Simulation summary

## MoW2Al (space group Imm2, No. 44)
r2SCAN+rVV10 results
remark: doubtful: it includes the strain energy of another functional's geometry
energy of mixing from Mo3Al and W3Al in the Immm structure: 8.582 meV/atom